Simulation summary

low quartz (silicon(IV) oxide), interstitial Na adjacent to a N atom occupying an O lattice site (Na_i–N_O), charge -1, spin 1/2, about C1 symmetry, nucleus: O with 2 Si at 1.59 to 1.71 Å, 1.71 Å from the atom with the most spin by HSE06 hybrid DFT (remark: this charge is never the stable one) → ¹⁷O A-tensor eigenvalue of smallest magnitude -116 MHz, principal component of A(¹⁷O) with the second-largest magnitude -118 MHz, ¹⁷O A-tensor eigenvalue of largest magnitude -172 MHz, core-polarisation term of the isotropic ¹⁷O HFCC 12.7 MHz
monoclinic HfO₂, Tc replacing Hf, charge +2, spin 1/2, about C1 symmetry, nucleus: O with 1 Tc at 1.98 Å and 2 Hf at 2.10 to 2.12 Å, 1.98 Å from the atom with the most spin by HSE06 hybrid DFT → ¹⁷O A-tensor eigenvalue of smallest magnitude 2.00 MHz, principal component of A(¹⁷O) with the second-largest magnitude 7.52 MHz, ¹⁷O A-tensor eigenvalue of largest magnitude -9.74 MHz, core-polarisation term of the isotropic ¹⁷O HFCC 0.52 MHz
wurtzite zinc monoxide, S atom occupying an O lattice site adjacent to an Ag atom occupying a Zn lattice site (S_O–Ag_Zn), charge 0, spin 1/2, about C3v symmetry, nucleus: O with 3 Zn at 1.93 to 1.95 Å and 1 Ag at 2.19 Å, 2.19 Å from the atom with the most spin, mean of 3 alike by HSE06 hybrid DFT → ¹⁷O A-tensor eigenvalue of smallest magnitude -4.45 MHz, principal component of A(¹⁷O) with the second-largest magnitude -4.59 MHz, ¹⁷O A-tensor eigenvalue of largest magnitude -41.9 MHz, core-polarisation term of the isotropic ¹⁷O HFCC 10.5 MHz
magnesium monoxide (MgO) [Fm-3m], Rh atom occupying a Mg lattice site (Rh_Mg), charge -1, spin 1, about Oh symmetry, nucleus: O with 5 Mg at 1.97 to 2.09 Å and 1 Rh at 2.28 Å, 2.28 Å from the atom with the most spin, mean of 6 alike by HSE06 hybrid DFT → ¹⁷O A-tensor eigenvalue of smallest magnitude -24.5 MHz, principal component of A(¹⁷O) with the second-largest magnitude -24.5 MHz, ¹⁷O A-tensor eigenvalue of largest magnitude -40.4 MHz, core-polarisation term of the isotropic ¹⁷O HFCC 3.41 MHz